* CH3CH2CH2CH3(ads) → CH3CH2CH2CH2(ads) + H(ads) on Al-terminated Al3Ti(110): rev-vdW-DF2 TS C···H distance (bond cleavage) 1.65 angstrom, abs(ν_imag) at the TS, rigid slab 1201 cm⁻¹, net atomic Bader charges summed over the adsorbate in the transition state -0.97 e, ZPE correction to the forward barrier -0.18 eV
* CH3CH2CH2(a) → CH3CH2CH(a) + H(a) on the Rh(111) facet: rev-vdW-DF2 TS C···H distance (bond cleavage) 1.58 angstrom, abs(ν_imag) at the TS, rigid slab 751 cm⁻¹, net atomic Bader charges summed over the adsorbate in the transition state -0.10 e, ZPE correction to the forward barrier -0.09 eV